Calculated properties

Compound	Space group	Case	Functional	Remark	Result
orthorhombic YSc₂N₃ (yttrium scandium nitride)	Cmcm	-1.5% uniaxial strain along [010]	DFT (PBE)	-	directionally averaged hole effective mass (harmonic mean) 0.352 mₑ; ΔE vs. the undeformed cell 0.781 meV per atom; uniaxial stress (tension positive) -1.100 GPa
rhombohedral InGaAl₂P₄ (indium gallium aluminum phosphide)	R3m	-	DFT (LDA)	-	directionally averaged hole effective mass (harmonic mean) 0.337 mₑ
HfTi3O8	C222	-3% biaxial strain in the (001) plane, other dimensions held	DFT (PBEsol)	doubtful	directionally averaged hole effective mass (harmonic mean) 2.105 mₑ
cubic GaSc₃N₄ (gallium scandium nitride)	P4̄3m	-	DFT (PBE)	-	directionally averaged hole effective mass (harmonic mean) 2.398 mₑ
rhombohedral Zn₂HfSnO₆ (zinc hafnium tin oxide)	R3	at 4 GPa	r²SCAN+rVV10	doubtful	directionally averaged hole effective mass (harmonic mean) 3.111 mₑ
tetragonal SnSi₃Ge₄	P4̄m2	-0.8% uniaxial strain along [001]	GFN1-xTB (tight binding)	doubtful: the gap is so narrow that the bands may be inverted	directionally averaged hole effective mass (harmonic mean) 0.130 mₑ
BaSrMg4Bi4	P-3m1	+1.2% uniaxial strain along [1-100]	DFT (PBEsol)	-	directionally averaged hole effective mass (harmonic mean) 0.076 mₑ
Ge₂TeSe	-	2D sheet	DFT (PBE)	-	directionally averaged hole effective mass (harmonic mean) 0.232 mₑ